DFT results

NpAs (space group Fm-3m)
functional: HISS
remark: without LO-TO splitting
highest phonon wavenumber at q = 0 (without LO–TO splitting): 197 1/cm

Fe2PtAl3 (space group P4/mmm)
functional: DFT (r2SCAN)
DOS within ~0.2 eV of E_F: 0.667 states/eV per atom
electron spin polarization in an energy window around E_F: -38.31 %
largest local spin magnetic moment μ_spin: 0.170 μ_B